Simulation summary

| Compound | Space group | Theory | Net moment [μB per atom] |
|---|---|---|---|
| Mg4Ni2GeO8 | I4/mmm, No. 139 | DFT-r2SCAN | 0.00 |